First-principles data

neutral K atom interacting with a neutral Cr atom in vacuum, lowest-energy electronic solution found, head-on encounter, energy as E$_{CM}$
functional: scalar-relativistic r²SCAN
remark: not checked against measurements
turning-point distance for a collision energy of 1000 eV: 0.4835 Å
turning-point distance for a collision energy of 3000 eV: 0.323 Å